DFT results

Within optB86b-vdW on r2SCAN geometries, Na on the Si site (Na_{Si}) in RuSi (space group No. 221) (remark: not checked against measurements; may not be converged with the cell's size) is found to have a solution energy of Na relative to bulk Na and bulk Si of 1.35 eV.